Simulation summary

Formula, Space group, Case, Theory, Remark, Result
"indium gallium oxide (amorphous, 1 In per 2 Ga)", -, "Ga atom (bonded to 4 O; to 5 O without the defect; 2.45 Å from the defect) at an O vacancy (charge 0; the missing O was bonded to 3 Ga; nearest metals Ga at 1.5 Å, Ga at 1.5 Å, Ga at 2.4 Å, Ga at 3.0 Å and Ga at 3.0 Å)", LAK on r2SCAN geometries, such values missed their lab check; a learned potential made the glass, C_Q (e²qQ/h) of ⁷¹Ga 23.6 MHz
silicon, -, "Bi–vacancy pair (E center), charge 0, spin 1/2, about Cs symmetry", PBEsol on HSE06 geometries, the ground state is unsure; may be spin-contaminated, spin population summed over all Bi atoms 0.01 electrons; spin population summed over all Si atoms 0.99 electrons
structural model 2 of the Si(001)/SiO2 interface, -, "Si dangling bond (backed by three Si, a centre of the Pb family) with added H near the interface, 1.1 Å into the Si from interface 1", r2SCAN meta-GGA, one site in one model; a lower structure may be missing; the same calculation in HSE06 missed its lab check, "energy gain on capture of a free H atom (positive if bound) without change of the charge state 0 3.36 eV; E_b vs. free H atom (E_F = E_V of Si, positive if bound) 3.36 eV; dissociation energy to release a free H atom with the Fermi level at midgap of Si (positive if bound) 3.36 eV; dissociation energy to release a free H atom with the Fermi level at the CBM of Si (positive if bound) 3.33 eV"
"indium zinc oxide (amorphous, 2 In per 1 Zn)", -, "In atom (bonded to 6 O; 3.68 Å from the defect) at an O vacancy with one H 3.8 Å away (charge -1; as H on metal; the missing O was bonded to 3 In and 1 Zn; the metals nearest to the vacant site are Zn at 1.8 Å, In at 1.8 Å, In at 2.2 Å, Zn at 2.9 Å and In at 3.2 Å)", HSE06 on r2SCAN geometries, "such values missed their lab check, which had only other elements; a learned potential made the glass; it may ionize in a larger cell; metals trap two of the electrons, and in HSE06 such forms are almost never as stable as charge +1", ¹¹⁵In quadrupolar coupling constant C_Q 224 MHz
K-doped perovskite SrZrO3 with 1 V_O (2 K_Sr per 8 f.u.), -, "lowest arrangement found, stress-free, space group Pm, pseudocubic axes a ≤ b ≤ c, single domain at 0 K and fixed strain", DFT-LDA, "not checked against measurements; the cell is polar, so this may be a frozen ferroelectric's response", "large-signal ε_r (E ∥ a, ±1 MV/cm) 32.3; induced polarization along the a axis at 1 MV/cm for the stiffer field polarity 2.72 μC/cm²; volumetric energy density on charging to 1 MV cm⁻¹ in the dielectrically stiffer sense along a 1.35 J/cm³; polarization change ΔP along a under 1 MV/cm applied in the dielectrically softer sense 2.81 μC/cm²; W_st (1 MV/cm, E ∥ a, softer sense) 1.42 J/cm³"
amorphous In-Ga-Zn oxide (In:Ga:Zn = 10:1:1), -, "Ga atom (neighbours O at 1.85, 1.86, 2.06 and 2.11 Å; H at 1.62 Å; nearest metal In at 3.07 Å; 1.62 Å from the defect) at an O vacancy holding two H (charge 0; as two H on metals; the missing O was bonded to 3 In and 1 Ga; nearest metals Ga at 1.8 Å, In at 2.3 Å, In at 2.4 Å, In at 2.5 Å and In at 3.6 Å)", LAK on r2SCAN geometries, such values missed their lab check; a learned potential made the glass; includes a lasting rearrangement of the glass, C_Q (e²qQ/h) of ⁷¹Ga 18.1 MHz; quadrupolar asymmetry 0.31
indium phosphide, -, "In-site Rh, net spin 0 μB at charge +2 and 1 μB at charge +1", HSE06 + one-dimensional multiphonon theory, "such values missed their lab check badly, and real capture can be far faster", "direct MPE hole capture cross section at 300 K (initial charge +1) 1.7e-15 cm²; direct MPE hole capture cross section at 150 K (initial charge +1) 1.2e-15 cm²; direct MPE hole capture cross section at 450 K (initial charge +1) 1.9e-15 cm²; nonradiative hole capture coefficient at 300 K, direct multiphonon emission, for a centre initially in charge state +1 2.4e-08 cm³/s; activation energy of the hole capture cross section near 300 K for charge state +1 0.01 eV"
Ta(110) (clean surface), -, "Si atom (in F3Si; bonded to 3 F, and to Ta of the surface) of reacted SiF4 (split into F3Si (on Ta) and F (on Ta)), coverage 0.81 per nm²", PBEsol ΔSCF on r2SCAN+rVV10 geometries, not checked against measurements; other products may be lower, E_B(Si 2p3/2) + Φ(adsorbate-free surface) − E_B(Si 2p3/2 of Si bonded to 4 F in gas-phase SiF4) -5.02 eV
Co substituting for Si at the (211) twin boundary in C11b WSi2, -, one solute atom per 0.85 nm², DFT (PBEsol), not checked against measurements, "ΔW_sep per solute atom (Rice-Wang), as-cleaved solute site, negative for embrittlement 2.64 eV"
oxygen vacancy near the a-SiO2/a-InGaZnO4 interface (model 2), -, 0.5 Å into the amorphous InGaZnO4 from interface 2, HISS, one site in one model; one charge is only metastable; the glass itself may hold the carrier; the defect moves or rebonds away from this site; a lower structure may be missing; the same calculation in HSE06 missed its lab check, (+2/0) charge transition level above the VBM of amorphous InGaZnO4 3.68 eV
AlN(0001) with 75% NH2 and 25% NH3 on the top-layer Al sites, -, "C atom (bonded to 3 H and C; one of 3 alike) of intact adsorbed AlEt3, coverage 1.00 per nm²", PBEsol ΔSCF on r2SCAN+rVV10 geometries, not checked against measurements; the slab has an unscreened polarization field, carbon 1s core-electron binding energy shift (ΔCEBE) relative to the C site bonded to 3 H and one C in gaseous Al(C2H5)3 -2.13 eV
hexagonal vanadium disilicide, "P6222, #180", P on Si's site near Si on V's site, r2SCAN + defect scattering theory, "not checked against measurements; only the initial slope, as a whole at.% may add far less", direction-averaged residual resistivity per atomic percent in the dilute limit 66.0 μΩ cm per at.%; dilute-limit defect resistivity per at.% for current along a 81.7 μΩ cm per at.%; c-axis residual resistivity per atomic percent in the dilute limit 34.7 μΩ cm per at.%
Cu(111) (clean surface), -, "O atom (bonded to C and Si; one of 2 alike) of intact adsorbed Si(OMe)4, coverage 1.14 per nm²", r2SCAN+rVV10, -, d_O-C 1.43 angstrom; d_O-Si 1.62 angstrom; z coordinate relative to the highest non-hydrogen atom of the slab without adsorbate 4.3 angstrom
amorphous InGaZnO4 quenched at 3 K/ps, -, "O atom (bonded to 1 In, 1 Ga and 2 Zn; 3.21 Å from the defect) at an O vacancy holding one H (charge +1; as H on metal; the missing O was bonded to 1 In, 1 Ga and 1 Zn; nearest metals Ga at 1.9 Å, Zn at 1.9 Å, In at 2.2 Å, Ga at 3.5 Å and Ga at 3.5 Å)", r2SCAN meta-GGA, "not checked against measurements; a learned potential made the glass; without the cell's charged background, about 0.2 eV higher per unit of positive charge; with the core hole its sign may differ", initial-state contribution to the O 1s binding energy shift from the average over O atoms in the defect-free film -0.13 eV; defect-induced initial-state shift in the O 1s binding energy of the same atom 0.14 eV
(10-10) surface of GaN with one NH2 group bonded to each outermost gallium and one hydrogen atom to each outermost nitrogen, -, "band of the symmetric N-H stretch of weakly hydrogen-bonded NH2 bonded to Ga and Hf (one mode per cell) at the reacting site after the step N-H* + HfCl4 → N-HfCl3* + HCl, 1.0 nm² cell", rev-vdW-DF2, the product may have lower forms, mean internuclear distance r of the bonds taking part in the stretch 1.030 angstrom
excess Mo atom in non-crystalline ZrSiO4, -, "charge +2, Fermi level at mid-gap, mean over cells' lowest sites", r2SCAN+rVV10 on r2SCAN geometries, not checked against measurements; a learned potential made the glass, solution energy with bulk molybdenum as the reference state 1.10 eV; solution energy with a gas-phase Mo atom as reference -4.88 eV
Ti-for-Al substitution at the Al3Sc(111)‖w-AlN(000-1) (N-terminated) coincidence interface, -, "substituting on the most compressed Al site, one solute atom per 1.16 nm², matched at 4:13 surface cells, rotated by 13.9°, AlN strained by 3.2% and 3.2%", r2SCAN meta-GGA, "not checked against measurements; an idealized interface, with no sites tried inside the AlN", segregation energy from substitutional solution in the Al3Sc bulk (negative when the solute is bound) -0.29 eV
gas-phase dissociation Te(NH2)(NEt2) → Te(NEt2) + NH2, -, -, B2GP-PLYP-D3(BJ)//ωB97X-D3(BJ), not checked against measurements, energy required to break the bond at T = 0 K 2.11 eV
"amorphous HfO2 surface with 6.7 nm⁻² OH, modified by OH→F replacement at 3.3 nm⁻²", -, "recoil ejection of F from the surface, kick along the outward normal to the F atom, which has 2 F-Hf bonds to the surface and lies 1.93 Å below the highest atom, 1.19 nm² cell at 0 K", PBEsol on r2SCAN geometries, not checked against measurements; a learned potential made the glass, energy cost of removing a neutral fluorine atom with all atomic positions fixed 7.83 eV
substitutional W on Ir sites at the IrAl(110)/O-terminated α-quartz SiO2(0001) coincidence interface, -, "one solute atom per 1.27 nm², matched at 10:6 surface cells, rotated by 0°, SiO2 strained by 1.4% and -0.6%", RPBE, "the same calculation in r2SCAN missed its lab check; an idealized interface, with no sites tried inside the SiO2; the partner has distorted; the conductor would break within itself first; the fracture surfaces are metastable; the bare oxygen-rich face may have a lower form", "Rice-Wang strengthening energy per solute atom (positive = strengthening, negative = embrittling), solute remaining on the IrAl surface 1.15 eV"
amorphous In-Ga-Zn-O (In:Ga:Zn = 3:2:1), -, "O atom (bonded to 1 In and 2 Ga; 2.59 Å from the defect) at an O vacancy holding one H (charge -1; as H on metal; the missing O was bonded to 1 In, 1 Ga and 1 Zn; nearest metals Zn at 1.9 Å, Ga at 1.9 Å, In at 2.2 Å, Ga at 3.2 Å and In at 3.7 Å)", r2SCAN meta-GGA, "such values missed their lab check; a learned potential made the glass; metals trap two of the electrons, and in HSE06 such forms are almost never as stable as charge +1", ¹⁷O QCC (C_Q) 5.51 MHz; quadrupolar asymmetry 0.55
amorphous In-Ga-Zn-O (In:Ga:Zn = 2:3:1), -, "In atom (neighbours O at 2.04, 2.07, 2.11 and 2.21 Å; H at 1.85 Å; nearest metal Ga at 3.16 Å; 1.85 Å from the defect) at an O vacancy holding two H (charge 0; as two H on metals; the missing O was bonded to 1 In and 2 Ga; nearest metals Ga at 2.0 Å, In at 2.1 Å, Ga at 2.5 Å, In at 3.0 Å and Ga at 3.4 Å)", r2SCAN meta-GGA, "such values missed their lab check, which had only other elements; a learned potential made the glass", ¹¹⁵In quadrupolar coupling constant C_Q -210 MHz; quadrupolar asymmetry 0.47
SiO2(101) surface in the α-cristobalite phase with a silanol number of 4.9 OH/nm² (single silanols), -, "etch step (*CH2)SiF3 + HF(g) → *CH3 + SiF4(g) (HF breaking the last Si-C back bond), 1.63 nm² cell", r2SCAN+rVV10, not checked against measurements, reactant adsorption energy (negative if bound) -0.61 eV; net energy change from isolated reactants to isolated products -1.07 eV; reaction energy before product desorption (relative to isolated reactants) -1.28 eV; desorption energy of the gas-phase product 0.21 eV
"bare NiSi (010) substrate (Pnma axes, b < a, c)", -, "surface Ni atom (bonded to 5 Si, and to Sn of the adsorbate; level with the adsorbate-free surface's top heavy atom) beside intact adsorbed Sn(NMe2)4, coverage 0.44 per nm²", RPBE ΔSCF on r2SCAN+rVV10 geometries, "its lab check passed, but had no case like this; the thin slab distorts; the surface is metastable, as it has a lower form; at best metastable, as a reacted form is lower", Ni 2p3/2 binding energy shift relative to the substrate peak -0.81 eV